Calculated properties

1. ordered W1.5Mo1.5C2 (P-6m2): r2SCAN calculated density 12.64 g cm⁻³, cohesive energy 7.11 eV/atom, density of states at the Fermi level 0.379 per eV per atom
2. Sr2CrOsO6 (R-3): r2SCAN+rVV10 calculated density 7.26 g cm⁻³, signed distance to the hull of all other phases (positive above) -91 meV/atom, cohesive energy 5.83 eV/atom
3. RbK2As (Fm-3m): r2SCAN calculated density 2.93 g cm⁻³, signed distance to the hull of all other phases (positive above) 14 meV/atom, cohesive energy 1.76 eV/atom
4. CdGeN2 (Pna21): r2SCAN calculated density 6.74 g cm⁻³, signed distance to the hull of all other phases (positive above) -7 meV/atom, cohesive energy 3.74 eV/atom
5. La2RuOsGe2 (P-4m2): r2SCAN calculated density 8.87 g cm⁻³, signed distance to the hull of all other phases (positive above) 59 meV/atom, cohesive energy 5.65 eV/atom, density of states at the Fermi level 0.79 per eV per atom
6. LiCuPd2Cl6 (P-1): r2SCAN+rVV10 calculated density 3.98 g cm⁻³, signed distance to the hull of all other phases (positive above) 44 meV/atom, cohesive energy 3.20 eV/atom
7. Sr7Ti2O11 (I4/mmm): r2SCAN calculated density 4.94 g cm⁻³, cohesive energy 5.88 eV/atom
8. Tl2AgSbSe3 (P213): r2SCAN+rVV10 calculated density 6.96 g cm⁻³, signed distance to the hull of all other phases (positive above) 57 meV/atom, cohesive energy 2.98 eV/atom
9. CsCo2Te2 (I4/mmm): r2SCAN+rVV10 calculated density 6.21 g cm⁻³, signed distance to the hull of all other phases (positive above) 124 meV/atom, cohesive energy 3.53 eV/atom, density of states at the Fermi level 0.32 per eV per atom
10. Zr3Be2C3 (R3m): r2SCAN calculated density 6.13 g cm⁻³, cohesive energy 6.68 eV/atom, density of states at the Fermi level 0.088 per eV per atom
11. ThScMn4 (Cmc2_1): r2SCAN calculated density 7.31 g cm⁻³, signed distance to the hull of all other phases (positive above) 10 meV/atom, cohesive energy 3.88 eV/atom, density of states at the Fermi level 0.85 per eV per atom
12. KCN (Cc): r2SCAN calculated density 1.60 g cm⁻³, signed distance to the hull of all other phases (positive above) 123 meV/atom, cohesive energy 4.79 eV/atom [expt.: KCN (cubic, Fm-3m): density = 1.52 g/cm³]
13. NaBa2NbO4(O2) (Imm2): r2SCAN calculated density 5.09 g cm⁻³, signed distance to the hull of all other phases (positive above) 81 meV/atom, cohesive energy 5.44 eV/atom
14. Mn2FeCrO6 (R3): r2SCAN calculated density 5.29 g cm⁻³, cohesive energy 5.19 eV/atom
15. SrLaScO4 (Cmc2_1): r2SCAN calculated density 5.40 g cm⁻³, signed distance to the hull of all other phases (positive above) 33 meV/atom, cohesive energy 6.57 eV/atom
16. (As4S5)(As4OS5) (Cm), spin polarization neglected: r2SCAN+D4 calculated density 3.14 g cm⁻³
17. ZnCrO4 (I-4): r2SCAN+U calculated density 2.66 g cm⁻³, signed distance to the hull of all other phases (positive above) 62 meV/atom
18. Rb2Ti5O8N2 (Cm): r2SCAN+rVV10 calculated density 4.34 g cm⁻³, signed distance to the hull of all other phases (positive above) 28 meV/atom, cohesive energy 6.26 eV/atom
19. VCoCuAl4 (P4/mmm): r2SCAN calculated density 4.75 g cm⁻³, signed distance to the hull of all other phases (positive above) -2 meV/atom, cohesive energy 4.32 eV/atom, density of states at the Fermi level 0.29 per eV per atom
20. SeO2 (Pm): r2SCAN+rVV10 calculated density 3.96 g cm⁻³, signed distance to the hull of all other phases (positive above) 44 meV/atom, cohesive energy 3.51 eV/atom [expt.: SeO2 (downeyite, P42/mbc): density = 4.15 g/cm³]
21. Bi4Si3O12 (I-43m), spin polarization neglected: r2SCAN calculated density 7.28 g cm⁻³, cohesive energy 5.03 eV/atom [expt.: Bi4Si3O12 (eulytite, I-43d): density = 6.6 g/cm³ (298 K, specific gravity)]
22. Mn4Rh3Te4 (I-42m): r2SCAN+rVV10 calculated density 7.81 g cm⁻³, cohesive energy 4.19 eV/atom, density of states at the Fermi level 0.369 per eV per atom
23. Cs2TcBr4Cl (P4/mmm): r2SCAN+rVV10 calculated density 4.15 g cm⁻³, signed distance to the hull of all other phases (positive above) 102 meV/atom, cohesive energy 3.32 eV/atom, density of states at the Fermi level 0.16 per eV per atom
24. MgMn2O4 (I4_1/a): r2SCAN+U calculated density 4.35 g cm⁻³
25. cubic K2SnCl6 (Fm-3m): r2SCAN+rVV10 calculated density 2.82 g cm⁻³, signed distance to the hull of all other phases (positive above) 6 meV/atom, cohesive energy 3.25 eV/atom [expt.: density = 2.71 g/cm³ (cubic)]
26. CdF2 (R-3m): r2SCAN+rVV10 calculated density 6.28 g cm⁻³, signed distance to the hull of all other phases (positive above) 87 meV/atom, cohesive energy 3.48 eV/atom [expt.: CdF2 (Fm-3m): density = 6.33 g/cm³ (298 K), cohesive energy = 3.32 eV per atom (heats of formation)]
27. BeMoO4 (I-4): r2SCAN+U calculated density 2.46 g cm⁻³
28. U3MoSb5 (P63/mcm): r2SCAN+rVV10 calculated density 10.43 g cm⁻³, cohesive energy 4.69 eV/atom, density of states at the Fermi level 0.57 per eV per atom
29. BaIn2SiS6 (Cc): r2SCAN+rVV10 calculated density 3.91 g cm⁻³, cohesive energy 4.22 eV/atom
30. CrB-type ZrAl (Cmcm): r2SCAN calculated density 5.00 g cm⁻³, signed distance to the hull of all other phases (positive above) 21 meV/atom, cohesive energy 5.16 eV/atom, density of states at the Fermi level 0.58 per eV per atom [expt.: density = 5.022 g/cm³ (X-ray density)]
31. Li2HoSi2 (I4/mmm): r2SCAN calculated density 4.38 g cm⁻³, signed distance to the hull of all other phases (positive above) 23 meV/atom, density of states at the Fermi level 0.23 per eV per atom
32. Sn(SeO3)2 (Pa-3): r2SCAN calculated density 4.45 g cm⁻³, signed distance to the hull of all other phases (positive above) -46 meV/atom, cohesive energy 3.96 eV/atom [expt.: density = 4.534 g/cm³ (α, cubic, single crystal, calculated from X-ray cell)]